Calculated properties

Q: What does DFT (r2SCAN) give for La2Pt4SnSb3 (space group P-4m2)?
A: The states at the Fermi level per eV per atom of its element (La 5d) is 0.52, the states at the Fermi level per eV per atom of its element (La 4f) is 0.12, the states at the Fermi level per eV per atom of its element (Pt 5d) is 0.26, the states at the Fermi level per eV per atom of its element (Sn 5s) is 0.11, the states at the Fermi level per eV per atom of its element (Sn 5p) is 0.32 and the states at the Fermi level per eV per atom of its element (Sb 5s) is 0.051.